Simulation summary

WGe2 (No. 139) / r2SCAN / electronic density of states near the Fermi level (within about 0.2 eV) 0.210 states/eV per atom / mean magnitude of the group velocity on the Fermi surface 4.637 10⁵ m/s
MnFe2Al3 (No. 123) / PBEsol / electronic density of states near the Fermi level (within about 0.2 eV) 0.956 states/eV per atom / spin polarisation of the electronic states near the Fermi level -68.61 % / Hill-averaged shear modulus GH 100.4 GPa / aggregate Young's modulus Y (VRH) 253.0 GPa / C11 257.6 GPa / C12 131.9 GPa
NbW (No. 38) / HSEsol (remark: doubtful) / electronic density of states near the Fermi level (within about 0.2 eV) 0.673 states/eV per atom
beta-V2N (P-31m) / SCAN+rVV10 / electronic density of states near the Fermi level (within about 0.2 eV) 0.515 states/eV per atom
CsCl-type CoGa / SCAN / electronic density of states near the Fermi level (within about 0.2 eV) 0.594 states/eV per atom / mean magnitude of the group velocity on the Fermi surface 2.552 10⁵ m/s
NiTa (No. 129) / OFR2 / electronic density of states near the Fermi level (within about 0.2 eV) 0.523 states/eV per atom / mean magnitude of the group velocity on the Fermi surface 4.280 10⁵ m/s
W2Ti (No. 65) / LDA / electronic density of states near the Fermi level (within about 0.2 eV) 1.110 states/eV per atom
gamma-TiAl / HSE06 / electronic density of states near the Fermi level (within about 0.2 eV) 0.495 states/eV per atom / mean magnitude of the group velocity on the Fermi surface 6.417 10⁵ m/s
La2RuCu3 (No. 166) / PBEsol / electronic density of states near the Fermi level (within about 0.2 eV) 0.610 states/eV per atom / Hill-averaged shear modulus GH 26.57 GPa / aggregate Young's modulus Y (VRH) 73.65 GPa / C11 138.4 GPa / C12 111.2 GPa / C13 75.80 GPa
Ti6N (No. 162), +1.5% biaxial strain in the (0001) plane / LDA / electronic density of states near the Fermi level (within about 0.2 eV) 0.957 states/eV per atom
Ag (Fm-3m) / TASK / electronic density of states near the Fermi level (within about 0.2 eV) 0.241 states/eV per atom / mean magnitude of the group velocity on the Fermi surface 15.73 10⁵ m/s / direction-averaged Drude plasma frequency 9.656 eV / ρ0λ averaged over transport directions 8.497 10⁻¹⁶ Ω m² [experiment: plasma energy 8.88 eV (Drude fit to reflectance)]
SrMn2Sb2 (No. 164) / PBEsol (remark: not the ground state) / electronic density of states near the Fermi level (within about 0.2 eV) 1.209 states/eV per atom / spin polarisation of the electronic states near the Fermi level -51.57 % / maximum local spin moment 3.246 Bohr magnetons